DFT results

HfTaW2Mo4 (P4/mmm) | optPBE-vdW | density of states within about 0.2 eV of the Fermi level: 0.588 states/eV per atom
HfVInN (P-3m1), on the lattice of HfTiInN | DFT (r2SCAN) | density of states within about 0.2 eV of the Fermi level: 0.474 states/eV per atom
HfNiSn (P63/mmc) | DFT (PBEsol) | density of states within about 0.2 eV of the Fermi level: 0.818 states/eV per atom | Drude plasma energy (mean over directions): 4.666 eV | Drude plasma energy (in the basal plane): 2.979 eV | Drude plasma energy (along c): 6.896 eV | resistivity times mean free path, ρλ (mean over directions): 9.629 10⁻¹⁶ Ω m² | resistivity times mean free path, ρλ (in the basal plane): 26.59 10⁻¹⁶ Ω m²
SrPdMg (P-6m2), lattice fixed to that of SrPdIn | hybrid DFT (HSE06) | density of states within about 0.2 eV of the Fermi level: 0.368 states/eV per atom | mean Fermi velocity: 8.043 10⁵ m/s
InBPAs (Pmm2) | TASK | density of states within about 0.2 eV of the Fermi level: 0.185 states/eV per atom
Ta3Mo5 (Cmmm) | rev-vdW-DF2 | density of states within about 0.2 eV of the Fermi level: 0.527 states/eV per atom
Y2PdN2 (I4/mmm) | DFT (PBEsol) | density of states within about 0.2 eV of the Fermi level: 0.071 states/eV per atom | shear modulus (Hill average): 88.57 GPa | Young's modulus (Hill average): 223.3 GPa | elastic constant C11: 293.5 GPa | elastic constant C12: 89.55 GPa | elastic constant C13: 71.23 GPa
LiInTe2 (R-3m), lattice fixed to that of LiLuTe2 | LDA (VWN) | density of states within about 0.2 eV of the Fermi level: 0.335 states/eV per atom | mean Fermi velocity: 3.200 10⁵ m/s
InAl3N2As2 (P3m1) | DFT (PBEsol) | density of states within about 0.2 eV of the Fermi level: 0.085 states/eV per atom | shear modulus (Hill average): 37.28 GPa | Young's modulus (Hill average): 99.26 GPa | elastic constant C11: 139.8 GPa | elastic constant C12: 75.35 GPa | elastic constant C13: 65.98 GPa
Au2AgAl (C2/m), lattice fixed to that of Au2AgZn | hybrid DFT (HSE06) | density of states within about 0.2 eV of the Fermi level: 0.216 states/eV per atom | mean Fermi velocity: 11.18 10⁵ m/s
CaSn2As (P4/mmm) | DFT (r2SCAN) | density of states within about 0.2 eV of the Fermi level: 0.455 states/eV per atom
Sr3ZnN (Pm-3m) | DFT (PBEsol) | density of states within about 0.2 eV of the Fermi level: 0.692 states/eV per atom | shear modulus (Hill average): 25.52 GPa | Young's modulus (Hill average): 62.87 GPa | elastic constant C11: 78.34 GPa | elastic constant C12: 19.45 GPa | elastic constant C44: 23.19 GPa
TaPt2 (Immm), +1.2% shear, axes [100] and [010] | TPSS | density of states within about 0.2 eV of the Fermi level: 0.521 states/eV per atom | mean Fermi velocity: 6.075 10⁵ m/s
Au3Cu (Pm-3m), -4.5% uniaxial strain along [111], other dimensions held | r2SCAN+D3(BJ) (remark: doubtful) | density of states within about 0.2 eV of the Fermi level: 0.269 states/eV per atom | mean Fermi velocity: 9.648 10⁵ m/s
HfCu3 (Pm-3m) | optB88-vdW | density of states within about 0.2 eV of the Fermi level: 1.071 states/eV per atom | mean Fermi velocity: 3.253 10⁵ m/s
PbSi3CGe3 (Pmm2), +3.6% equibiaxial strain in (100) | vdW-DF3-opt2 | density of states within about 0.2 eV of the Fermi level: 0.056 states/eV per atom | energy relative to the unstrained cell: 26.36 meV/atom | mean in-plane stress, positive in tension: 5.292 GPa
AuInSn (R-3m) | WC | density of states within about 0.2 eV of the Fermi level: 0.379 states/eV per atom
Hf3Ni2Ga (P4/mmm) | hybrid DFT (HSE06) | density of states within about 0.2 eV of the Fermi level: 0.586 states/eV per atom
rutile-type IrO2, +2% strain applied along the [110] axis | DFT (PBEsol) | density of states within about 0.2 eV of the Fermi level: 0.487 states/eV per atom | Drude plasma energy (mean over directions): 3.839 eV | resistivity times mean free path, ρλ (mean over directions): 12.23 10⁻¹⁶ Ω m² | energy relative to the unstrained cell: 5.840 meV/atom | uniaxial stress, positive in tension: 8.668 GPa
HfTiAg4Al2 (P-6m2), on the lattice of HfTiPd4Al2 | BEEF-vdW | density of states within about 0.2 eV of the Fermi level: 0.551 states/eV per atom
Ir4Ni (R-3m) | BEEF-vdW | density of states within about 0.2 eV of the Fermi level: 1.272 states/eV per atom
TiTaN2 (Pmmn), on the lattice of TiMoN2 | r2SCAN+rVV10 | density of states within about 0.2 eV of the Fermi level: 0.350 states/eV per atom
Nb3C (Immm) | HISS | density of states within about 0.2 eV of the Fermi level: 0.393 states/eV per atom | mean Fermi velocity: 5.120 10⁵ m/s
Mg3Ca (Fm-3m), lattice fixed to that of Mg3La | DFT (PBEsol) | density of states within about 0.2 eV of the Fermi level: 0.596 states/eV per atom | mean Fermi velocity: 6.315 10⁵ m/s | Drude plasma energy (mean over directions): 5.022 eV | resistivity times mean free path, ρλ (mean over directions): 14.12 10⁻¹⁶ Ω m²
MgHf2B6 (P6/mmm) | hybrid DFT (HSE06) | density of states within about 0.2 eV of the Fermi level: 0.138 states/eV per atom | shear modulus (Hill average): 218.2 GPa | Young's modulus (Hill average): 494.3 GPa | elastic constant C11: 565.4 GPa | elastic constant C12: 76.80 GPa | elastic constant C13: 75.09 GPa
Cr3Si (Fm-3m), +1.6% [001] uniaxial strain, lateral dimensions fixed | DFT (PBEsol) | density of states within about 0.2 eV of the Fermi level: 0.851 states/eV per atom | mean Fermi velocity: 2.864 10⁵ m/s | spin polarisation near the Fermi level: -3.40 % | largest spin moment on one atom: 0.727 μB | energy relative to the unstrained cell: 2.637 meV/atom | uniaxial stress, positive in tension: 4.792 GPa
Cd2SeTe (Pmmn) | r2SCAN+SOC | density of states within about 0.2 eV of the Fermi level: 0.218 states/eV per atom
Pd2Cu3 (C2/m) | DFT (PBEsol) | density of states within about 0.2 eV of the Fermi level: 0.338 states/eV per atom | shear modulus (Hill average): 54.90 GPa | Young's modulus (Hill average): 149.7 GPa | Drude plasma energy (mean over directions): 5.659 eV | resistivity times mean free path, ρλ (mean over directions): 11.38 10⁻¹⁶ Ω m² | Poisson's ratio (Hill average): 0.363
MgLaPdAg (R3m) | DFT (PBEsol) | density of states within about 0.2 eV of the Fermi level: 0.555 states/eV per atom | mean Fermi velocity: 5.216 10⁵ m/s | shear modulus (Hill average): 26.96 GPa | Young's modulus (Hill average): 71.34 GPa | elastic constant C11: 110.3 GPa | elastic constant C12: 53.68 GPa
KSrNb2O6 (P4/mmm) | DFT (r2SCAN) | density of states within about 0.2 eV of the Fermi level: 0.180 states/eV per atom
NbV2 (Fd-3m) | rMS-RPBEl | density of states within about 0.2 eV of the Fermi level: 1.485 states/eV per atom
RhSn2 (I4/mcm), +1% equibiaxial strain in (001) | DFT (PBEsol) | density of states within about 0.2 eV of the Fermi level: 0.397 states/eV per atom | energy relative to the unstrained cell: 2.744 meV/atom | mean in-plane stress, positive in tension: 2.368 GPa